Computed values

Calculations on tetragonal BF5Li2 [I41/amd] with r2SCAN meta-GGA yield a mean phonon frequency (Li) of 340 cm-1, a mean phonon frequency (B) of 920 cm-1 and a mean phonon frequency (F) of 339 cm-1. Calculations on monoclinic CoLa2O6Pt [P21/c] with r2SCAN+U yield a mean phonon frequency (La) of 130 cm-1, a mean phonon frequency (Co) of 214 cm-1, a mean phonon frequency (Pt) of 190 cm-1 and a mean phonon frequency (O) of 398 cm-1.